| Compound | Space group | Functional | Remark | Excess enthalpy over a mechanical mixture of Ama2 CuAlSTe and Ama2 CuAlSSe [meV/atom] |
|---|---|---|---|---|
| Cu₄Al₄S₄Te₃Se | Pm | DFT (PBEsol) | - | -1.382 |
| Cu₂Al₂S₂TeSe | Pm | DFT-LDA | doubtful: it includes the strain energy of another functional's geometry | 2.443 |